Computed values

atomic iodine adsorbed on iridium (111) with iodine preadsorbed at 4.8 atoms/nm², slab cell with a surface area of 1.03 nm² by rev-vdW-DF2 => shortest I–Ir bond length between adsorbate and surface 2.71 Å